Computed values

According to HSE06, molybdenum-site gold (Au_Mo) in molybdenite (molybdenum(IV) sulfide) (P6₃/mmc) (remark: spin-orbit coupling matters here, and is left out; less sure for a partly filled d or f shell; a charge may not be stable; a lower state may be missing) has a (−/2−) charge transition level above the VBM of 1.28 eV and a (−/2−) charge transition level below the CBM of 0.17 eV.
At the HSE06 level, Ca on Al's site in alpha-Al2O3 (R-3c) (in its lowest form at each charge) (remark: not checked against measurements) shows a (+/0) charge transition level above the VBM of 0.64 eV, a shift per unit pressure of the (+1/0) defect level measured from the valence band edge, E_T − E_V of -5 meV/GPa and a pressure dependence of the (+1/0) level depth below E_C, d(E_C − E_T)/dP of 56 meV/GPa.
According to HSE06, Mg on Ga's site next to interstitial F in wurtzite GaN (P63mc) (in its lowest form at each charge) (remark: not checked against measurements) has a (0/−) charge transition level above the VBM of 1.28 eV, a shift per unit pressure of the (0/-1) defect level measured from the valence band edge, E_T − E_V of -1 meV/GPa and a pressure dependence of the (0/-1) level depth below E_C, d(E_C − E_T)/dP of 39 meV/GPa.
According to r²SCAN+rVV10 with HSE06 band edges, F on N's site in h-BN (P63/mmc) (remark: the host's gap may be too narrow) has a (0/−) charge transition level above the VBM of 4.91 eV and a (0/−) charge transition level below the CBM of 0.60 eV.
At the HSE06 level, Mo on Si's site in 4H-SiC (P63mc) (in its lowest form at each charge) (remark: not checked against measurements) shows a (+/0) charge transition level above the VBM of 1.19 eV, a shift per unit pressure of the (+1/0) defect level measured from the valence band edge, E_T − E_V of 10 meV/GPa and a pressure dependence of the (+1/0) level depth below E_C, d(E_C − E_T)/dP of -7 meV/GPa.
According to r²SCAN+rVV10 + spin-orbit coupling, Mo on Se's site in free-standing monolayer 2H-MoSe2 (remark: such values missed their lab check) has a (+/0) charge transition level above the VBM of 0.22 eV, a (+/0) charge transition level below the CBM of 1.24 eV, a charge-state transition energy E(+1/0) on the absolute vacuum scale of -5.26 eV, a (0/−) charge transition level above the VBM of 1.13 eV, a (0/−) charge transition level below the CBM of 0.33 eV and a charge-state transition energy E(0/-1) on the absolute vacuum scale of -4.35 eV.
According to HISS, a substitutional indium impurity (In_Si) in c-elemental silicon (spin-polarized, total moment 1 μB at charge state 0 and 0 μB at charge state -1) (remark: this method missed its lab check) has a (0/−) charge transition level above the VBM of 0.21 eV and a (0/−) charge transition level below the CBM of 1.21 eV. Experiment gives Si (Fd-3m) a defect level above the valence band of 0.16 eV (for In, deep acceptor). Experiment gives Si (diamond, Fd-3m) a defect level above the valence band of 0.16 eV (for In, acceptor).
According to G0W0@r²SCAN + r²SCAN relaxation energies, oxygen-site silicon (Si_O) in wurtzite beryllia (P6₃mc) (remark: the host's gap may be too narrow; not converged with the cell's size; not checked against measurements) has a (−/2−) charge transition level above the VBM of 7.56 eV.
According to HISS, silicon-site technetium (Tc_Si) in zinc-blende Si₀.₅Ge₀.₅ (atomically ordered alloy, net magnetization 1 μB/cell (q = 0), 0 μB/cell (q = -1)) (remark: this method missed its lab check) has a (0/−) charge transition level above the VBM of 0.69 eV and a (0/−) charge transition level below the CBM of 0.67 eV.
At the DD-r²SCAN level, arsenic-site chlorine (Cl_As) in zinc-blende gallium(III) arsenide (lowest-energy structure taken separately for each charge) shows a (2+/0) charge transition level above the VBM of 1.08 eV, a shift per unit pressure of the (+2/0) defect level measured from the valence band edge, E_T − E_V of -31 meV/GPa and a pressure dependence of the (+2/0) level depth below E_C, d(E_C − E_T)/dP of 145 meV/GPa.
According to DD-RSH-CAM, Ta on Zn's site in zinc-blende ZnSe (F-43m) (remark: spin-orbit coupling matters here, and is left out; less sure for a partly filled d or f shell) has a (3+/2+) charge transition level above the VBM of 0.58 eV, a (3+/2+) charge transition level below the CBM of 2.50 eV, a (2+/+) charge transition level above the VBM of 1.08 eV, a (2+/+) charge transition level below the CBM of 2.00 eV, a (+/0) charge transition level above the VBM of 2.76 eV and a (+/0) charge transition level below the CBM of 0.32 eV.
According to HSE06, an interstitial hydrogen atom (Hᵢ) in orthorhombic ordered Hf₀.₅Zr₀.₅O₂ (Cmmm) (remark: a lower state may be missing; the carriers may be the host's own; the host's gap may be too narrow) has a (+/−) charge transition level above the VBM of 4.15 eV and a (+/−) charge transition level below the CBM of 1.16 eV.
According to r²SCAN+rVV10 with HSE06 band edges + a hydrogenic model with r²SCAN's band mass, tin-site silver (Ag_Sn) in romarchite (stannous oxide) (remark: an unsure finite-size correction; less sure for a partly filled d or f shell; this method missed its lab check) has a (0/−) charge transition level above the VBM of 0.11 eV and a (0/−) charge transition level below the CBM of 0.16 eV.
At the r2SCAN level, a substitutional cobalt impurity (Co_C) in cubic diamond (carbon) (lowest-energy structure taken separately for each charge) shows a (0/−) charge transition level above the VBM of 2.96 eV, a shift per unit pressure of the (0/-1) defect level measured from the valence band edge, E_T − E_V of 5 meV/GPa and a pressure dependence of the (0/-1) level depth below E_C, d(E_C − E_T)/dP of 0 meV/GPa.
At the r2SCAN level, a missing oxygen atom (v_O) in sinoite (disilicon dinitride oxide) (spin-polarized, total moment 0 μB at charge state 0 and 1 μB at charge state -1) (remark: this method missed its lab check) shows a (0/−) charge transition level above the VBM of 5.02 eV and a (0/−) charge transition level below the CBM of 0.61 eV.
At the G0W0@r²SCAN + r²SCAN relaxation energies level, oxygen-site silicon (Si_O) in ferroelectric orthorhombic zirconium oxide (substitutional site 4a, first coordination shell 3 × Zr and 1 × O, average site-to-neighbour distance 2.23 Å) (remark: a charge may not be stable; the host's gap may be too narrow; not converged with the cell's size; not checked against measurements) shows a (2+/+) charge transition level above the VBM of 3.96 eV and a (+/0) charge transition level above the VBM of 3.88 eV.